{"compound": "amorphous InGaZnO4 (a-InGaZnO4)", "system": "O atom (bonded to 2 In, 1 Ga and 1 Zn; 3.95 Å from the defect) at interstitial H (charge -1; as a hydroxyl; nearest metals Ga at 2.6 Å, Zn at 2.6 Å, Zn at 2.8 Å, In at 2.9 Å and In at 3.1 Å)", "method": "DFT-r2SCAN", "remark": "such values missed their lab check; a learned potential made the glass; metals trap two of the electrons, and in HSE06 such forms are almost never as stable as charge +1", "oxygen-17 quadrupolar coupling C_Q [MHz]": 4.30, "electric field gradient asymmetry parameter": 0.65}